Computed values

Measurements on MgSe (phase not stated) find a formation enthalpy of -272.9 kJ/mol, or -1.414 eV/atom.
Task: estimate the PET-OMAD-S+D3(BJ) (machine-learned potential) result for NiAs-type magnesium selenide.
Answer: formation energy per atom -1.3 eV atom⁻¹